HfZrO₄ (HZO), film, in (010) orientation,, ~7 Å thick ({100} of the parent tetragonal lattice)
functional: HSE
calculated energy band gap: 5.13 eV

Ta3Te4S2, sheet
functional: GGA-PBE
E_vac − E_F: 4.31 eV

NbTaY₂O₈ in C2, point defect P_O (site 4 of 4), 1/16 substitution
functional: SevenNet-l3i5 (machine-learned potential)
substitution energy: 6.40 eV

InGa4As5 in Imm2
functional: GGA-PBE
remark: without LO-TO splitting
top zone-centre optical mode: 249 cm-1

InGaNSb in R3m, (11-20) surface, 5.8 Å film
functional: GGA-PBEsol
remark: doubtful
E_vac − E_F: 4.67 eV

PbBr₂ (lead dibromide) in P6₃mc, two-dimensional structure, 1 monolayer
functional: r2SCAN+rVV10
electron affinity χ: 4.06 eV

PtCoGeSi in Pmc2₁, (010) slab, film 18.1 angstroms in thickness
functional: r²SCAN
E_vac − E_F: 4.66 eV

Al5GaN4P2 in P31m, Pb substituting for Al (3-fold site), 6.67% Pb
functional: GGA-PBEsol
unit-cell parameter a: 5.920 Å
unit-cell edge length c: 5.483 Å
mean distance between the dopant and its 3 nearest neighbours: 2.393 Å
relative change in mean atomic volume: 3.256 %